When an O atom (bonded to 1 In, 1 Ga and 1 Zn at 1.80 to 2.11 Å) in amorphous In-Ga-Zn oxide (In:Ga:Zn = 1:3:6) (defect-free, quenched sample 1) is calculated with LAK on r2SCAN geometries (remark: such values missed their lab check; a learned potential made the glass), the ¹⁷O NMR quadrupolar coupling parameter C_Q is 5.31 MHz.

When a vacancy on the Ti sublattice (V$_{\mathrm{Ti}}$) in TiSi (Pnma, no. 62) is calculated with RPBE + transition-state theory with r2SCAN vibrations (remark: the same calculation in r2SCAN missed its lab check on diffusion in compounds), the log10 D$_{d}$ ∥ c (defect diffusivity in cm²/s, T = 300 °C) is -29.4.